{"compound": "amorphous oxide of Ga and Zn in the atomic ratio 1:1", "system": "Zn atom (bonded to 4 O at 1.94 to 2.06 Å), pristine, quenched model 6", "method": "DFT (r2SCAN)", "remark": "such values missed their lab check; a learned potential made the glass", "zinc-67 quadrupolar coupling C_Q [MHz]": -14.0, "η (EFG)": 0.61}
{"compound": "amorphous oxide of In and Zn in the atomic ratio 1:5", "system": "Zn atom (with a share of the trapped electrons; neighbours O at 2.00, 2.04 and 2.09 Å; nearest metal Zn at 2.60 Å; 4.53 Å from the defect) at interstitial H (charge -1; as a hydroxyl; nearest metals Zn at 2.5 Å, Zn at 2.5 Å, Zn at 2.5 Å, Zn at 2.6 Å and Zn at 3.1 Å)", "method": "DFT (r2SCAN)", "remark": "such values missed their lab check; a learned potential made the glass; it may ionize in a larger cell; metals trap two of the electrons, and in HSE06 such forms are almost never as stable as charge +1", "zinc-67 quadrupolar coupling C_Q [MHz]": -11.6, "η (EFG)": 0.47}
{"compound": "amorphous oxide of Ga and Zn in the atomic ratio 1:5", "system": "Zn atom (bonded to 5 O; 3.03 Å from the defect) at an O vacancy (charge +2; the missing O was bonded to 4 Zn; nearest metals Zn at 1.9 Å, Zn at 2.0 Å, Zn at 2.3 Å, Zn at 2.4 Å and Ga at 2.9 Å)", "method": "DFT (r2SCAN)", "remark": "such values missed their lab check; a learned potential made the glass", "zinc-67 quadrupolar coupling C_Q [MHz]": -19.8, "η (EFG)": 0.27}
{"compound": "amorphous oxide of Ga and Zn in the atomic ratio 1:2", "system": "Zn atom (bonded to 5 O; 3.97 Å from the defect) at an O vacancy holding two H (charge +2; as one H on metal and a hydroxyl; the missing O was bonded to 1 Ga and 3 Zn; nearest metals Ga at 1.7 Å, Zn at 2.1 Å, Zn at 2.3 Å, Zn at 2.9 Å and Ga at 3.4 Å)", "method": "LAK on r2SCAN geometries", "remark": "such values missed their lab check; a learned potential made the glass", "zinc-67 quadrupolar coupling C_Q [MHz]": -17.3}
{"compound": "amorphous In-Ga-Zn oxide (In:Ga:Zn = 1:1:4)", "system": "Zn atom (bonded to 4 O at 1.94 to 2.02 Å) (the lower in coupling of 2 such), defect-free, quenched sample 6", "method": "HSE06 on r2SCAN geometries", "remark": "such values missed their lab check; a learned potential made the glass; the sign means little, as η is near 1", "zinc-67 quadrupolar coupling C_Q [MHz]": -12.3}
{"compound": "amorphous oxide of In and Zn in the atomic ratio 1:2", "system": "Zn atom (neighbours O at 1.91, 1.96, 2.01 and 2.01 Å; nearest metal In at 2.86 Å; 2.46 Å from the defect) at interstitial H (charge +1; as a hydroxyl; nearest metals Zn at 2.4 Å, Zn at 2.5 Å, Zn at 2.6 Å, In at 2.7 Å and Zn at 3.0 Å)", "method": "DFT (r2SCAN)", "remark": "such values missed their lab check; a learned potential made the glass", "zinc-67 quadrupolar coupling C_Q [MHz]": -17.2, "η (EFG)": 0.83}